DFT results

[DFT-HSE06] BiCdO2Cl (P21/m): heat of formation = -1.22 eV/atom